DFT results

| formula | symmetry | theory | remark | excess enthalpy over a mechanical mixture of C2/c SrLuF5 and C2/c SrLaF5 [meV/atom] |
|---|---|---|---|---|
| Sr2LaLuF10 | C2 | PBEsol | doubtful: the cell and its end members may not have kept one structure | 8.031 |